With r2SCAN+SOC, we obtain for Pt5Se4 (P21/c) an average DOS within approximately ±0.4 eV of the Fermi level of 0.305 states/eV per atom. Calculations on a neutral Al-on-Mo antisite in Mo2Al (P-3m1) (27-atom cell) with OFR2 yield an average DOS within approximately ±0.4 eV of the Fermi level of 0.485 states/eV per atom. Calculations on La₈As₃PSe₄ (R3̄m) with PBEsol yield an average DOS within approximately ±0.4 eV of the Fermi level of 0.430 states/eV per atom. With HSE06, we obtain for SnNi (P6₃/mmc) an average DOS within approximately ±0.4 eV of the Fermi level of 0.345 states/eV per atom. With r2SCAN+rVV10, we obtain for Pd_Ni in Al₉Ni₂Sr (P6/mmm) (substituted fraction x = 1/12) an average DOS within approximately ±0.4 eV of the Fermi level of 0.325 states/eV per atom. Calculations on Pt₆Ge₃Si (C2/m) with BEEF-vdW yield an average DOS within approximately ±0.4 eV of the Fermi level of 0.357 states/eV per atom. With r2SCAN+D3(BJ)-ATM, we obtain for Si_Ge[0] (site 1 of 3) in Ge₃Si₆C (Imm2) (periodic cell with 50 atoms) an average DOS within approximately ±0.4 eV of the Fermi level of 0.050 states/eV per atom. With PBEsol, we obtain for Cu₉NiPt₂ (P3̄m1) an average DOS within approximately ±0.4 eV of the Fermi level of 0.601 states/eV per atom, a VRH shear modulus G of 60.70 GPa, a VRH Young's modulus of 164.8 GPa, a c11 of 300.9 GPa, a c12 of 149.7 GPa and a c13 of 131.2 GPa. With r2SCAN, we obtain for Zn_Al in Al₂TaSr₃O₉ (P3̄m1) (substituted fraction x = 1/6) an average DOS within approximately ±0.4 eV of the Fermi level of 0.461 states/eV per atom. With PBEsol, we obtain for As_Sn in SnNbTi₂ (P4₂/mmc) (substituted fraction x = 1/8) an average DOS within approximately ±0.4 eV of the Fermi level of 1.331 states/eV per atom. Calculations on In₃Rh₂Sc₃ (P6̄2m) with r2SCAN yield an average DOS within approximately ±0.4 eV of the Fermi level of 0.583 states/eV per atom. With r2SCAN, we obtain for V_Ni[0] (next to 2 Co, 4 Fe and 6 Ni) in Ni₄Pt₃Co₂Fe₃ (Pm) (periodic cell with 24 atoms) an average DOS within approximately ±0.4 eV of the Fermi level of 0.620 states/eV per atom, a near-E_F spin polarization of -47.34 %, a total spin moment m_s of the cell of 32.92 μB and a largest local spin magnetic moment μ_spin of 3.236 μB. With r2SCAN+D4, we obtain for Al₇Cu (P1) an average DOS within approximately ±0.4 eV of the Fermi level of 0.330 states/eV per atom. Calculations on Ga₃Mg (I4/mmm) with r2SCAN yield an average DOS within approximately ±0.4 eV of the Fermi level of 0.325 states/eV per atom. With N12-SX, we obtain for In_W in NbW₂TiSe₈ (P6̄m2) (In doping level: 12.5%) an average DOS within approximately ±0.4 eV of the Fermi level of 0.305 states/eV per atom. With r2SCAN, we obtain for V_Co[0] in CoSrGe₂ (R3̄m) (periodic cell with 32 atoms) an average DOS within approximately ±0.4 eV of the Fermi level of 0.494 states/eV per atom, a near-E_F spin polarization of -34.92 % and a largest local spin magnetic moment μ_spin of 1.015 μB.